First-principles data

crystal, symmetry, system, method, remark, substitution energy [eV]
orthorhombic MgZnO2, Pmma, "substitutional Hg impurity at the Zn site (site 1 of 2), 1 in 8", optB86b-vdW, doubtful: it includes the strain energy of another functional's geometry, 3.6